Simulation summary

Ti₆SnGePt in P6̄; r2SCAN; formation energy: -0.59 eV per atom
SrRh₂Zn in R3̄m; vdW-DF2 (remark: doubtful: it includes the strain energy of another functional's geometry); formation energy: -0.44 eV per atom